Calculated properties

[rev-vdW-DF2] adsorbed I atom on CH2CHCHCH2-precovered Ru(0001), CH2CHCHCH2 precoverage 2.0 × 10¹⁴ cm⁻², 1.02 nm² cell (remark: this method missed its lab check on clean surfaces): adsorption energy (negative if bound) = -3.68 eV, change in adsorption energy from the clean surface (positive if weaker) = 0.02 eV
[r2SCAN+rVV10] HI/m-HfO2(-111) (clean surface), coverage 0.76 per nm², intact (remark: not checked against measurements; at best metastable, as a reacted form is lower in r2SCAN+rVV10): adsorption energy (negative if bound) = -0.56 eV
[RPBE-D3//r2SCAN+rVV10] SiMe3Cl adsorbed on fluorinated monoclinic ZrO2(001), with 7.5 bridging F per nm², coverage 0.93 per nm², intact (remark: not checked against measurements; at best metastable, as a reacted form is lower in r2SCAN+rVV10): adsorption energy (negative if bound) = -0.63 eV
[rev-vdW-DF2] NiCp(NO) adsorbed on Ni/Si-terminated NiSi(111) precovered with 2.6 N(CH3)2 per nm², 1.16 nm² cell (remark: this method missed its lab check on clean surfaces; the layer rearranges into a higher form than its reference, and a lower one may exist; an adsorbed state may be short-lived): adsorption energy (negative if bound) = -2.05 eV, change in adsorption energy from the clean surface (positive if weaker) = 0.71 eV
[HSE06-D3//r2SCAN+rVV10] CoCp(CO)2 adsorbed on α-cristobalite SiO2(101) with 4.9 F per nm², coverage 0.61 per nm², intact (remark: not checked against measurements): adsorption energy (negative if bound) = -0.57 eV
[optB88-vdW//rev-vdW-DF2] MoO2I2 adsorbed on Si-precovered Mo(321) with 5.4 Si atoms per nm², 1.11 nm² cell (remark: the same calculation in rev-vdW-DF2 missed its lab check on clean surfaces; it may split as it lands): adsorption energy (negative if bound) = -4.43 eV
[HSE06-D3//r2SCAN+rVV10] Cl2 adsorbate on a bare hexagonal La2O3(0001) slab, coverage 0.83 per nm², intact (remark: not checked against measurements; partly dissociated, with a bond stretched by over 18%): adsorption energy (negative if bound) = -1.18 eV
[HSE06-D3//r2SCAN+rVV10] hexafluorobutadiene adsorbed on fluorinated rutile TiO2(110), with 5.2 terminal F and 5.2 bridging F per nm², coverage 0.87 per nm², intact (remark: not checked against measurements; the program warned about an electronic state; the gap nearly closes, so it's sensitive to the cell and method; depends on the slab's thickness; the surface is metastable, as it has a lower form): adsorption energy (negative if bound) = -0.28 eV
[rev-vdW-DF2] Cu(P(CH3)3)(acac) adsorbed on Al/Cu-terminated θ-CuAl2(101), acac: acetylacetonate (remark: this method missed its lab check; some starts fell apart, so it may be short-lived): adsorption energy (negative if bound) = -2.69 eV, formation energy (against Cu(s), CH4(g), H2O(g), PH3(g) and H2(g)) = 4.33 eV
[r2SCAN+rVV10//rev-vdW-DF2] MoF3* on Si-terminated Mo3Si(110) precovered with 17.7 Si*/nm², 1.35 nm² cell (remark: the same calculation in rev-vdW-DF2 missed its lab check on clean surfaces; an adsorbed state may be short-lived; the search may have missed a lower arrangement of the layer): adsorption energy (negative if bound) = -3.02 eV, change in adsorption energy from the clean surface (positive if weaker) = 0.62 eV
[RPBE//rev-vdW-DF2] adsorbed Al(CH2CHCH2)Cl2 on Al-terminated Ni2Al3(10-11) (remark: the same calculation in rev-vdW-DF2 missed its lab check): adsorption energy (negative if bound) = -1.60 eV, formation energy (against Al(s), CH4(g), HCl(g) and H2(g)) = 0.04 eV
[RPBE-D3//r2SCAN+rVV10] RuCp2 adsorbed on chlorinated α-Al2O3(0001), with 5.1 terminal Cl and 5.1 bridging OH per nm², coverage 0.73 per nm², intact (remark: not checked against measurements): adsorption energy (negative if bound) = -0.34 eV
[optB88-vdW//rev-vdW-DF2] SiH2I2 adsorbed on Si-terminated C54-TiSi2(111) precovered with 3.9 (Cp) per nm², 1.82 nm² cell (remark: the same calculation in rev-vdW-DF2 missed its lab check on clean surfaces; an adsorbed state may be short-lived; it may split as it lands; the layer has a lower arrangement that the search missed): adsorption energy (negative if bound) = -0.64 eV
[rev-vdW-DF2] H2O2 adsorbed on Cl-precovered Ir(111) with 7.8 Cl atoms per nm², 1.03 nm² cell (remark: this method missed its lab check on clean surfaces; the layer rearranges into a higher form than its reference, and a lower one may exist; the search may have missed a lower arrangement of the layer): adsorption energy (negative if bound) = -0.60 eV, change in adsorption energy from the clean surface (positive if weaker) = 0.06 eV
[optB88-vdW//rev-vdW-DF2] ScCp3 adsorbed on Al/Sc-terminated Al3Sc(111) precovered with 15.3 Al per nm², 2.03 nm² cell (remark: the same calculation in rev-vdW-DF2 missed its lab check on clean surfaces; the surface itself rearranges): adsorption energy (negative if bound) = -1.33 eV, change in adsorption energy from the clean surface (positive if weaker) = 0.18 eV
[rev-vdW-DF2] O2 on MeCp-covered Rh(211) (MeCp coverage 1.7 nm⁻²), 1.78 nm² cell (remark: this method missed its lab check on clean surfaces; the layer rearranges into a lower form than its reference; it may split as it lands): adsorption energy (negative if bound) = -2.38 eV